Simulation summary

HSE06 run on SrAlGeH (P3m1, #156) finished: computed minimum direct energy gap = 1.78 eV, computed band gap with SOC = 1.17 eV
r2SCAN run on SrIr4In2Ge4 (I-42m), (100) surface (remark: may be polar) finished: surface energy γ = 1.4 J m⁻²